When a sheet of alpha-SnO (P4/nmm) (2 layers) is calculated with DFT (LDA), the cleaving energy is 0.49 J/m2. We ran DFT (r2SCAN) on Ag_Ru (site 1 of 3) in high-temperature Ru2Ge3 (1 in 16) and found that its energy of substitution is 3.54 eV. When ordered ZnS0.4Se0.2Te0.4 (I-4m2) is calculated with DFT-PBEsol (remark: without LO-TO splitting), the highest Γ-point phonon frequency is 295 cm⁻¹. We ran PBEsol+U on Fe_Mn in LaMnF5 (C2/c) (1 in 4) (remark: not the ground state) and found that its net spin magnetisation per cell is 19 Bohr magnetons and its largest on-site spin moment is 4.696 Bohr magnetons. We ran HISS on La3Mo2WN6 (C2/m) and found that its calculated E_g is 0.00 eV. When P_N (site 6 of 6) in Sc2In3GaN6 (Cm) (1 in 24) is calculated with DFT (LDA) (remark: doubtful: it includes the strain energy of another functional's geometry), the energy of substitution is 3.75 eV. We ran BEEF-vdW on Tl substituting for Sn (site 3 of 3) in Sn3Ge4 (P-1) (1 in 12) and found that its N(E) within ~0.4 eV of E_F is 0.137 states/eV per atom. We ran r2SCAN+rVV10 on a sheet of MnRhCl6 (C2) (2 layers) and found that its magnetization M is 0.50 μB/atom. We ran DFT (r2SCAN) on Hf_Ni in γ-Ni2SiO4 (1 in 8) (remark: doubtful) and found that its net spin magnetisation per cell is 12 Bohr magnetons. When Ag_Au (next to 10 Au and 2 Ni) in NiAu7 (Fm-3m) (1 in 28) is calculated with DFT (r2SCAN) (remark: doubtful), the N(E) within ~0.4 eV of E_F is 0.464 states/eV per atom. We ran DFT (LDA) on V_Al^× in CaAlF6 (Fm-3m) (32-atom cell, from the pure elements) (remark: doubtful: it includes the strain energy of another functional's geometry) and found that its formation energy E_f is 19.37 eV. When UIr2Si2 (100) (P4/nmm) (8.1 Å film) is calculated with DFT-PBEsol (remark: not the ground state), the calculated E_g is 0.00 eV. Experimentally, bulk UIr2Si2 (CaBe2Ge2 type, P4/nmm) has a band gap of 0 eV (a metal, no gap).